Computed values

(11-20) trigonal calcium magnesium oxide Ca2MgO3 surface (No. 164), 9.7 Å film
functional: HSE06
calculated direct band gap: 3.549 eV